Calculated properties

* wurtzite Al0.67Sc0.33N with compensating vacancies on 2.08% of the cation sites and compensating vacancies on 2.08% of the N sites, stress-free, one quasi-random Al31Sc16N47 cell, uniform polarization reversal through the layered hexagonal structure: r2SCAN+rVV10 (remark: this method missed its lab check; real films switch at far lower fields) theoretical intrinsic coercivity from the steepest slope of the polarization-reversal path, forward 10.2 MV/cm, intrinsic coercive field from the maximum slope of the switching path, backward 10.8 MV/cm
* a-In–Ga–Zn–O with cation ratio In:Ga:Zn = 1:1:4, O atom (bonded to 2 In and 2 Zn; 3.09 Å from the defect) at interstitial H (charge -1; as H on metal; nearest metals In at 1.8 Å, Ga at 2.4 Å, Zn at 2.6 Å, Zn at 2.7 Å and Ga at 3.3 Å): r²SCAN (remark: such values missed their lab check; a learned potential made the glass; usually not the lowest form at this charge) NQCC C_Q for ¹⁷O -2.14 MHz, EFG tensor asymmetry 0.49
* Si, Ta in an interstitial position (Ta_i), charge +1, spin 1, about C3v symmetry, nucleus: Si with 4 Si at 2.34 to 2.46 Å and 1 Ta at 2.81 Å, 2.81 Å from the atom with the most spin, mean of 3 alike: r2SCAN on HSE06 geometries (remark: the ground state is unsure; sensitive to the k-mesh; the isotropic part lacks core polarization) isotropic hyperfine constant a(²⁹Si) -0.27 MHz, silicon-29 dipolar hyperfine coupling constant (A∥ − A_iso)/2 -2.39 MHz
* O interstitial in amorphous InGaZnO4 (cooling rate 3 K/ps), at a site where it rests at charge 0 as a peroxide ion, with O bonded to Ga at 1.89 Å, Zn at 2.01 Å, Ga at 2.27 Å, and O bonded to Ga at 1.96 Å, Zn at 2.26 Å: HSE06 (relaxed in HSE06) (remark: a learned potential made the glass; not checked against measurements, and a related check on crystals missed; one site in one model) effective U of the defect 0.06 eV
* gaseous GaMe2(NEtMe), name: (ethylmethylamido)dimethylgallium: ωB97M-V//ωB97X-D3(BJ) (remark: the ion is at best metastable) rms radius of the added electron's orbital at the anion equilibrium geometry 2.5 Å
* a-InZnO (In:Zn = 2:1), In atom (neighbours O at 2.12, 2.15, 2.19, 2.20 and 2.25 Å; nearest metal In at 3.17 Å; 4.87 Å from the defect) at an O vacancy (charge +1; the missing O was bonded to 3 In; nearest metals In at 1.9 Å, In at 2.1 Å, In at 2.2 Å, Zn at 3.5 Å and Zn at 3.6 Å): LAK on r2SCAN geometries (remark: a learned potential made the glass; the structure isn't a minimum in HSE06; it may ionize in a larger cell; this form is never the stable one in HSE06) s-orbital spin population in the atom's PAW sphere 0.003 electrons, p component of the local spin magnetization in the PAW sphere 0.001 electrons, d-projected spin population within the atomic PAW sphere 0.000 electrons
* 4H-SiC in P63mc, No. 186, N–vacancy defect pair (N_C–v_C), most stable geometry for each charge state: HSE06 (remark: not checked against measurements) lowest principal value of the elastic dipole tensor for q = -1, E_F = E_VBM (positive = expansive) -26.7 eV, intermediate principal double-force moment of the defect (elastic dipole, positive = expansive), charge -1, Fermi level at the top of the valence band 1.8 eV, largest principal value of the elastic dipole tensor in charge state -1 with the Fermi level at the VBM (positive for lattice expansion) 16.6 eV
* Mo(CH2CHCH2)(CO)2 adsorbed on the Mo(110) surface: r2SCAN+rVV10//rev-vdW-DF2 (remark: the same calculation in rev-vdW-DF2 missed its lab check) energy of formation from Mo(s), CH4(g), H2O(g) and H2(g) 3.67 eV
* Ga vacancy with added 2 H near the interface of amorphous SiO2 on amorphous InGaZnO4 (model 2), at a depth of 2.4 Å in amorphous InGaZnO4 from interface 1: TASK (remark: one site in one model; the defect moves or rebonds away from this site; includes a wider rearrangement of the stack; the same calculation in HSE06 missed its lab check) ε(+3/+1) − E_VBM, a-InGaZnO4 0.39 eV, ε(+1/-1) − E_VBM, a-InGaZnO4 0.35 eV
* single-atom Ti adsorbate on free-standing puckered SnS monolayer: rev-vdW-DF2 (remark: the same atoms are lower as another defect; depends on the cell's size; not checked against measurements) binding energy of the free neutral atom to the sheet (positive if bound) 3.15 eV
* gas-phase reaction ZrBr4 + HF → ZrFBr3 + HBr: ωB97M-V//PBE0-D3(BJ) (remark: not checked against measurements) heat of reaction at 298 K (ΔH, negative if exothermic) -26.5 kJ/mol, Δ_rG (298 K, 1 bar) -33 kJ/mol, Δ_rG (500 K, 1 bar) -38 kJ/mol, Δ_rG (700 K, 1 bar) -43 kJ/mol
* an adlayer of CH3O on Ru(10-15), 1.35 nm² cell: RPBE//rev-vdW-DF2 Ē_f per adsorbate (θ = 0.7 nm⁻², zero of energy: CH4(g), H2O(g), H2(g)) 0.66 eV, Ē_f per adsorbate (θ = 3.0 nm⁻², zero of energy: CH4(g), H2O(g), H2(g)) 0.70 eV, Ē_f per adsorbate (θ = 4.4 nm⁻², zero of energy: CH4(g), H2O(g), H2(g)) 0.90 eV, Ē_f per adsorbate (θ = 5.9 nm⁻², zero of energy: CH4(g), H2O(g), H2(g)) 1.03 eV, Ē_f per adsorbate (θ = 6.6 nm⁻², zero of energy: CH4(g), H2O(g), H2(g)) 1.14 eV, Ē_f per adsorbate (θ = 8.9 nm⁻², zero of energy: CH4(g), H2O(g), H2(g)) 1.44 eV
* hydroxylated MgO(111), with 13.1 bridging OH per nm², gain peak (mostly the O-H stretch of weakly hydrogen-bonded OH bonded to three Mg) in the infrared difference spectrum (after less before, reacting groups only, field normal to the surface, 20 cm-1 line width) of the step O-H* + SiMe3(NMe2) → O-SiMe3* + HNMe2, 0.9 nm² cell: r2SCAN+rVV10 (remark: not checked against measurements; the product may have lower forms) IR band strength gained per cell, quoted for a single line with the same peak height 79 km/mol
* Si-terminated fluorite NiSi2(111) with a flat, clean surface, cut with its top layer 0.78 Å above the next (Ni) layer, primitive surface cell: r²SCAN (remark: not checked against measurements) fraction of electron reflection that is interband 0.22
* hydroxylated (101) face of α-cristobalite (SiO2) bearing 4.9 Q³ silanols per nm², etch step (*O)3SiF + CF2(g) → (*O)2SiF-CF2-*O (CF2 inserting into the Si-O back bond), 1.63 nm² surface cell: r2SCAN+rVV10 out-of-plane dipole change per cell with the reaction products still adsorbed (relative to the surface before reaction, positive outwards) -0.18 e Å
* unimolecular decomposition of SF3Br(g) to SF3(g) and Br(g): r2SCAN-D4//ωB97X-D3(BJ) (remark: not checked against measurements) bond dissociation energy at 0 K 1.84 eV
* amorphous In-Ga-Zn oxide (In:Ga:Zn = 1:3:6), O atom (bonded to 2 Ga; 3.77 Å from the defect) at an O vacancy holding one H (charge +1; as H on metal; the missing O was bonded to 2 Ga and 1 Zn; nearest metals Ga at 1.8 Å, Zn at 2.3 Å, Ga at 2.3 Å, Zn at 3.1 Å and Ga at 3.1 Å): HSE06 on r2SCAN geometries (remark: such values missed their lab check; a learned potential made the glass; the sign means little, as η is near 1) NQCC C_Q for ¹⁷O -5.44 MHz
* gaseous Hdmpd, Hdmpd: 2,4-dimethyl-1,3-pentadiene, dmpd: 2,4-dimethylpentadienyl: PBE0-D3(BJ) μ_D 0.57 D, highest occupied molecular orbital (HOMO) level -6.36 eV, computed E_LUMO − E_HOMO 5.99 eV, zero-point vibrational energy 445.0 kJ/mol, standard-state entropy at 298 K 378 J/(mol K)
* gas-phase reaction ZnH(OiPr) → Zn + iPrOH: transition-state theory on CCSD(T)//PBE0-D3(BJ) (remark: not checked against measurements) log10(k∞/s⁻¹) at 200 °C -14.7, log10(k∞/s⁻¹) at 300 °C -9.7, log10(k∞/s⁻¹) at 400 °C -6.1
* an isolated pair of neutral N and Lu atoms, lowest electronic state found, spin-unrestricted: scalar-relativistic LDA (remark: unlike r2SCAN's) number of excess majority-spin electrons at a distance of 0.7 Å 0.00, number of excess majority-spin electrons at a distance of 1.3 Å 0.00, number of excess majority-spin electrons at a distance of 1.4 Å 0.00
* bulk SnF4 crystal in I4/mmm, etch reaction SnF4(s) + 2 pyridine(g) → SnF4(py)2(g) (py = pyridine): r2SCAN+rVV10 overall ΔE per removed atom -0.64 eV
* alpha-SnO in P4/nmm, interstitial Pt, with the pure elements as reservoirs: HSE06 (remark: an unsure finite-size correction; a lower state may be missing; a hybrid suits this metal reservoir poorly; not checked against measurements) formation energy ΔE_f with the Fermi level at the center of the bandgap 1.42 eV, most stable charge state with the Fermi level at midgap 0.00 e, energy of formation for net charge 0 with the electron chemical potential at the VBM 1.42 eV
* cubic Y2O3 in Ia-3, Si on Y's site, charge +1, C2 symmetry, local vibrational mode: the 4th highest of 4: r²SCAN (remark: its lab check passed, but had no case like this) harmonic vibrational frequency shift on substituting ³⁰Si for the defect's ²⁸Si -3.1 cm-1
* porous organosilicate glass (SiCOH) with a CH3:Si ratio of 2:3 (Si27C18O45H54 model), reaction Si-CH3 + H2O → Si-OH + CH4 of one molecule with one Si-CH3 bond, for one 1.84 Å Si–C bond selected for low transition-state energy, attacked Si coordinated by 3 O and 1 C, leaving C by 3 H and 1 Si, at 110°, 111° and 111° to the breaking bond: rev-vdW-DF2 on r2SCAN+rVV10 geometries (remark: the same calculation in r2SCAN+rVV10 missed its lab check on reaction energies; the glass is a bond-switching model; includes a lasting rearrangement of the glass) overall reaction energy from the separated molecule and glass to the reacted glass and gaseous by-product (negative if exothermic) -1.05 eV
* α-Si3N4 in P31c, S on N's site, on the 6c site with 3 Si neighbours at a mean 1.73 Å: r2SCAN with HSE06 band edges (remark: a charge may not be stable; the host's gap may be too narrow; this method missed its lab check) (2−/−) level relative to the valence band maximum 5.21 eV, (2−/−) level's depth below the conduction band minimum 0.92 eV
* amorphous InGaZnO4 capped with amorphous Al2O3, In atom (bonded to 3 O at 2.11 to 2.31 Å and 1 Al at 2.87 Å; 2.0 Å from the defect's centre; 0.9 Å into the amorphous InGaZnO4 from the interface) at an O vacancy (charge 0; 0.4 Å into the amorphous Al2O3 from the interface) in a stack: HSE06 ΔSCF (remark: atoms' shifts narrowly missed their lab check; one small model of the interface; includes a wider rearrangement of the stack) In 3d chemical shift relative to the same atom in the absence of the defect -0.92 eV
* gaseous Ti(OH), name: hydroxotitanium: ωB97M-V//ωB97X-D3(BJ) (remark: a ground state's spin is unsure) energy change on structural relaxation of the cation after vertical ionization -0.08 eV, E(anion//anion) − E(anion//neutral) -0.05 eV
* Cl on N's site in a stack of monoclinic ZrO2(010) between TiN(001) electrodes with 5.5 more O per nm², in the electrode's outer plane at interface 1, at a site bonded to 5 Ti, 9.2×10¹³ per cm²: HSE06 (remark: one site in one model; includes a wider rearrangement of the stack; not checked against measurements) E^f at E_F of the metal electrode, vs. Cl2 and N2 molecules 0.97 eV
* IrAl in Pm-3m, No. 221, antiphase domain boundary on (110), offset by 1/2[1-11], then slid in plane from the ideal geometry, ε_⊥ = 3% (tensile), with the work term at fixed normal stress: r²SCAN (remark: this method missed its lab check) planar fault energy 345 mJ/m²
* gas-phase dissociative electron attachment e⁻ + ZnMe2(SMe2) → ZnMe(SMe2) + CH3⁻: r2SCAN-D4//ωB97X-D3(BJ) (remark: not checked against measurements) thermodynamic threshold energy at 0 K 3.05 eV
* bare Mo(110) versus 4H-SiC(0001), with one OH on each top Si atom, initial uptake of MoO2Cl2 after the inhibitor (dimethylamino)trimethylsilane (100 Pa; a layer with a one-molecule gap in each cell wherever it stays), under 10 Pa of precursor: transition-state theory on r2SCAN+rVV10 (no better than guessing on published processes) (remark: this method missed its lab check on sticking probabilities; first steps on ideal surfaces, not a film's selectivity; this approach missed its lab check on selectivity; uptake on Mo(110) may be too high; uptake on hydroxylated SiC is rough) decades of uptake selectivity, Mo(110) over hydroxylated SiC, at 250 °C 8.4, decades of uptake selectivity, Mo(110) over hydroxylated SiC, at 400 °C 7.8, decades of uptake selectivity, Mo(110) over hydroxylated SiC, at 550 °C 7.5
* dissociation of HSO4⁻ into H⁺ and SO4²⁻ in water, ligand, in any protonation state: sulfate: LC-ωPBE-D3(BJ)/SMD//B3LYP-D4 with no outer waters and a literature proton hydration energy (remark: the same calculation in ωB97M-V/SMD missed its lab check; the method's mean absolute error on like measurements is 3.8 log units) negative base-10 logarithm of the acid dissociation constant at 25 °C 8.3